DFT results

Ca5V3O13 (space group P-6) by r2SCAN -> total magnetic moment per atom 0.00 μ_B/atom
Mg3VO4 (space group P2/c, no. 13), neutral vacancy on the vanadium sublattice, V-rich by r2SCAN+U -> formation energy E_f 1.19 eV
PrNiSn3 (space group Cmmm), (101) surface, no spin by r2SCAN -> E_surf 0.97 J/m2
Cu3ZnRuIr3Te16 (2-1-16) (space group R-3, no. 148) by r2SCAN+rVV10 -> E_surf 0.63 J/m2
2H-LiNbS2 (0001), against: TiO2 by r2SCAN+rVV10 -> semilocal ionisation potential IP = E_vac − EV 1.73 eV, semilocal EA 0.92 eV
AgMgCdAlTe4 (space group I-4), (103) surface by r2SCAN+rVV10 -> E_surf 0.52 J/m2
(SF6)(F2) (space group P-1, no. 2) by r2SCAN -> optical dielectric constant calculated with r2SCAN 1.79
V14N15 (space group R-3m, no. 166) by r2SCAN -> atomic volume 8.5 Å³/atom
V5B6 (space group Pmma, no. 51) by r2SCAN -> total magnetic moment per atom 0.00 μ_B/atom
La3Bi2Ga3O12 (space group Ia-3d), neutral Ga vacancy by r2SCAN -> ΔM_tot per vacancy 0.41 μ_B
LaLu(CN2)3 (space group R3c), (10-11) surface by r2SCAN -> E_surf 0.72 J/m2
RuGe (100) (space group Pm-3m, no. 221) by r2SCAN -> E_surf 1.36 J/m2
MgC2 (space group P42/mnm) by r2SCAN -> optical dielectric constant calculated with r2SCAN 3.91
NiNbF8 (001) (space group P-1, no. 2) by r2SCAN+rVV10 -> semilocal ionisation potential IP = E_vac − EV 8.92 eV, semilocal EA 8.12 eV
Ni2FeSbO6 (space group R3, no. 146) by HSE06 -> formation enthalpy -1.54 eV/atom
Ti4WGe3 (111) (space group I4/mcm, no. 140) by r2SCAN -> E_vac − EF 4.25 eV